Simulation summary

1. otherwise H-covered Ge(001)-2×1, reaction Sb(CH3)3(g) → Sb(CH3)2* + CH3* (dissociative adsorption) at the two atoms of one dimer (bare Ge and bare Ge), 2.56 nm² cell: transition-state theory on HSE06-D3(BJ)//r2SCAN+rVV10 with a ωB97M-V cluster correction (remark: r2SCAN+rVV10 missed its lab check on barriers; one fragment hasn't reached its own site) log10 of the rate of crossing the barrier in s⁻¹ (from the gas at 1 Torr, per free site, 400 °C) -1.1, log10 of the rate of crossing the barrier in s⁻¹ (from the gas at 1 Torr, per free site, 500 °C) -0.8, log10 of the rate constant of crossing the barrier in s⁻¹ (from the adsorbed state, 300 °C) -2.5, log10 of the rate constant of crossing the barrier in s⁻¹ (from the adsorbed state, 400 °C) -0.3, log10 of the rate constant of crossing the barrier in s⁻¹ (from the adsorbed state, 500 °C) 1.4
2. SiO2(101) (α-cristobalite, 4.9 single silanols/nm²), reaction O-Si(OEt)3* + H2 → O-SiH(OEt)2* + EtOH (co-reactant's ligand exchange; following O-H* + Si(OEt)4 → O-Si(OEt)3* + EtOH; the grafted Si is bonded to one O of the surface), simulation cell of area 1.63 nm²: transition-state theory on rev-vdW-DF2//r2SCAN+rVV10 (remark: r2SCAN+rVV10 missed its lab check on barriers) log10 of the rate of crossing the barrier in s⁻¹ (from the gas at 1 Torr, per free site, 100 °C) -22.9, log10 of the rate of crossing the barrier in s⁻¹ (from the gas at 1 Torr, per free site, 200 °C) -17.3, log10 of the rate of crossing the barrier in s⁻¹ (from the gas at 1 Torr, per free site, 300 °C) -13.6, log10 of the rate of crossing the barrier in s⁻¹ (from the gas at 1 Torr, per free site, 400 °C) -11.0